Computed values

When monoclinic InSbF6 (No. 12) (+0.75% shear strain between [100] and [010]) is calculated with r²SCAN+D3(BJ)-ATM, the mean high-frequency relative permittivity is 2.594 and the orientationally averaged refractive index in the long-wavelength limit is 1.611.